First-principles data

When [TeO$_{3}$]²⁻ in aqueous solution (trigonal pyramidal, singlet) is calculated with ωB97M-V/SMD//B3LYP-D4 with no outer waters, the Te–O(oxo) Wiberg bond order is 0.91.